Computed values

We ran r2SCAN meta-GGA on Zn$_3$Al$_2$S$_6$ (R3, No. 146) and found that its weight loss as sulfur in the first decomposition step is 14.5 %.
We ran r2SCAN meta-GGA on half-Heusler LiInSn (F-43m) and found that its rigidity modulus is 24 GPa and its tensile modulus is 59 GPa.